According to r2SCAN meta-GGA, H_i in the interfacial region of HfSiO4 on Si(001) (interface 1 (upper (001) face of Si, against HfSiO4), 3.7 Å deep in Si, 2 bonded Si neighbours when charged +1, 1 when charged -1) (remark: one site in one model; shallow levels aren't counted; its depth differs with its charge) has a stable charge with the Fermi level at the VBM of Si of 1 e and a stable charge with the Fermi level at the CBM of Si of -1 e.